[LDA] WMo (Cmmm, #65) (remark: doubtful: it includes the strain energy of another functional's geometry): formation energy = 0.01 eV/atom
[PBEsol] Nb₂O₅ (I4/mmm, #139): formation energy = -2.56 eV/atom; vs lab value: Nb2O5 (high-temperature form, P2/m): formation enthalpy -454 kcal/mol (298 K)
[r2SCAN] Ta3Mo4 (C2/m): formation energy = -0.18 eV/atom
[PBE] TiPtTe₄ (P2/m, #10) (remark: doubtful: it includes the strain energy of another functional's geometry): formation energy = -0.41 eV/atom
[PBEsol] MgInTe₂I (P2/m, #10): formation energy = -0.44 eV/atom
[LAK] Ba₃HfNb₂O₉ (P4/mmm, #123) (remark: doubtful: it includes the strain energy of another functional's geometry): formation energy = -3.29 eV/atom
[MACE-MPA-0 (machine-learned potential)] ZrPtS₂Se₂ (C2/m, #12) (remark: doubtful: it includes the strain energy of another functional's geometry): formation energy = -0.78 eV/atom
[rVV10] CsLiCaF4 (P4/mmm): formation energy = -3.17 eV/atom
[AM05] TaMoN (P4/nmm) (remark: doubtful: it includes the strain energy of another functional's geometry): formation energy = -0.97 eV/atom
[r2SCAN] Sn₃SSe₅ (P3m1, #156) (remark: doubtful: it includes the strain energy of another functional's geometry): formation energy = -0.42 eV/atom
[PBE] ZnY₂Se₄ (Fd-3m, #227): formation energy = -1.52 eV/atom
[PBE] InB2P2As (I-4m2) (remark: doubtful: it includes the strain energy of another functional's geometry): formation energy = 0.05 eV/atom
[r2SCAN] Hf₃Co₃GeSi₂ (P-62m, #189) (remark: doubtful: it includes the strain energy of another functional's geometry): formation energy = -0.70 eV/atom
[PBEsol] Mg₂Zn₂SSe₃ (Pm, #6): formation energy = -0.98 eV/atom
[PET-OMAD-S (machine-learned potential)] Cs₂CuInCl₆ (P-3m1, #164): formation energy = -1.40 eV/atom
[SevenNet-l3i5+D3(BJ) (machine-learned potential)] Ba₂ZrTiO₆ (Fm-3m, #225): formation energy = -3.25 eV/atom
[PBEsol] HfMoSe₂Te₂, atomically thin sheet: formation energy = -0.59 eV/atom
[LDA] KBaZrNbO₆ (F-43m, #216) (remark: doubtful: it includes the strain energy of another functional's geometry): formation energy = -3.29 eV/atom
[PET-OMat-S (machine-learned potential)] CoNi₃Ge₂Si₂ (Pm, #6): formation energy = -0.38 eV/atom
[PBE] W₂MoGe₂Si₄ (Cm, #8): formation energy = -0.24 eV/atom
[PET-MAD-S 1.6 (machine-learned potential)] TaV3Si3Ge (Pm) (remark: doubtful: it relaxed to a cell whose proportions differ from the given one's by over 8%): formation energy = -0.24 eV/atom
[SevenNet-0 (machine-learned potential)] SrZrO₃ (Imma, #74): formation energy = -3.27 eV/atom; vs lab value: SrZrO3 (Pnma): formation enthalpy -1767.3 kJ/mol (298 K)
[r2SCAN] AuAlI₄ (R-3m, #166) (remark: doubtful: it includes the strain energy of another functional's geometry): formation energy = -0.30 eV/atom
[PBEsol] ScTaPd₂Si₂ (R3m, #160) (remark: doubtful: it includes the strain energy of another functional's geometry): formation energy = -0.62 eV/atom
[r2SCAN] Hf₃SnO₈ (Pm-3m, #221): formation energy = -3.27 eV/atom
[AM05] Li₂NbBiS₆ (R-3, #148): formation energy = -0.56 eV/atom
[PBE] GeScGaSe₄ (I-4m2, #119): formation energy = -0.70 eV/atom
[PBEsol] CaZrPt₄ (F-43m, #216): formation energy = -0.80 eV/atom
[PBE] Co₄NiSi₁₀ (I4/mmm, #139) (remark: doubtful: it includes the strain energy of another functional's geometry): formation energy = -0.45 eV/atom
[PET-OMat-S (machine-learned potential)] HfSiC₂ (P6₃mc, #186): formation energy = -0.03 eV/atom
[PBE] Ba₂SnPbO₆ (P4/mmm, #123) (remark: doubtful: it includes the strain energy of another functional's geometry): formation energy = -1.92 eV/atom
[PET-OMAD-S (machine-learned potential)] CsCuCl₂ (Cmcm, #63): formation energy = -1.22 eV/atom